Calculated properties

## polar orthorhombic (Pca21) ZrO2 with Y on 12.5% of the cation sites and compensating vacancies on 3.12% of the O sites, (001) film at -2% biaxial strain, one quasi-random Zr28Y4O62 cell
r2SCAN+rVV10 results
remark: a more distorted form of the stress-free polar phase is lower
effective CN of Y: 6.9
average length of bonds to Y: 2.283 Å
effective CN of Zr: 6.5
average length of bonds to Zr: 2.122 Å
effective CN of O: 3.4
average length of bonds to O: 2.134 Å